AgCuIn$_4$ [Cccm, No. 66], neutral Ag on the Cu site (AgCu), 36-atom cell / r2SCAN+SOC / mean density of states in a window of roughly ±0.4 eV centred on E$_F$ 0.336 states/eV per atom
La2WN4 [Fddd], (010) surface, 13.3 Å film / PBEsol / ionization energy 4.15 eV
Ca4Zn3Sn [R-3m], (10-10) surface, 4.5 Å film / PBEsol / calculated bandgap 0.00 eV
Hf$_2$Ta$_3$Nb$_2$C$_7$ [R$\bar{3}$m, No. 166], Zr substitutional on Ta (ZrTa) (site 1 of 2), 16.7% Zr / PBEsol / mean density of states in a window of roughly ±0.4 eV centred on E$_F$ 0.286 states/eV per atom
L12 Ni$_3$In, W substitutional on In (WIn), 1 in 8 / PBEsol+DMFT / largest long-lived d-shell local moment in the paramagnetic state 0.167 μ_B / largest instantaneous d-shell magnetic moment 1.010 μ_B
(110)-oriented Ta$_2$Mo surface [I4/mmm, No. 139], 11.3 Å film / r2SCAN / mean density of states in a window of roughly ±0.2 eV centred on E$_F$ 0.817 states/eV per atom
ordered Cd$_{0.875}$Hg$_{0.125}$S$_{0.75}$Te$_{0.25}$ [P3m1, No. 156], neutral Cd vacancy (VCd) (site 4 of 7), 48-atom cell, from the pure elements / PET-MAD-S 1.6 (machine-learned potential) / defect formation enthalpy ΔH$_f$ 2.04 eV
ordered Hf$_2$CSi$_{0.5}$Ge$_{0.5}$ [P$\bar{6}$m2, No. 187] / r2SCAN / a 3.280 Å / c-axis length 13.42 Å
YRu$_2$Ga$_2$B [P4/mmm, No. 123], Mn substitutional on Ru (MnRu), 1 in 8 / HSE06 (remark: doubtful: it includes the strain energy of another functional's geometry) / ΔE$_{sub}$ 2.86 eV
Hf$_5$TiN$_6$ [R32, No. 155], neutral Hf vacancy (VHf) (site 2 of 2), 48-atom cell / r2SCAN / mean radial displacement of the defect's first coordination shell (positive outward) 0.079 Å / largest displacement magnitude among host-lattice atoms 0.087 Å
α-Mg$_2$C$_3$, Re substitutional on Mg (ReMg), 12.5% Re / PBEsol (remark: doubtful) / net spin magnetic moment per cell 0.351 μ_B / maximum local spin moment 0.101 μ_B
Ag$_{11}$CuSn$_3$Sb [Pmm2, No. 25], Li substitutional on Ag (LiAg) (site 6 of 6), 1 in 22 / r2SCAN / a 4.799 Å / b 11.89 Å / c-axis length 5.195 Å / ⟨d⟩ from the doped site to its 12 NNs 2.977 Å / change in average atomic volume -0.416 %
BiScTe$_3$ [R3m, No. 160], isolated sheet, 2 layers / LDA (remark: doubtful) / ionization energy 5.37 eV
VCrGe$_2$O$_8$ [Imm2, No. 44] / r2SCAN / density 5.490 g cm⁻³ / average nearest-neighbor distance 1.880 Å / a 6.231 Å / b 6.282 Å / c-axis length 5.814 Å / average distance between Cr and its 6 nearest neighbours 1.927 Å
La$_2$AlSi [Pmc2$_1$, No. 26], neutral La vacancy (VLa) (15-fold site), 32-atom cell, from the pure elements / r2SCAN / defect formation enthalpy ΔH$_f$ 2.94 eV
ZnYInGeN$_4$ [C2, No. 5] / LDA (remark: doubtful: it includes the strain energy of another functional's geometry) / formation energy referenced to the I$\bar{4}$2m phases of ZnY$_2$GeN$_4$ and ZnIn$_2$GeN$_4$ -13.60 meV atom⁻¹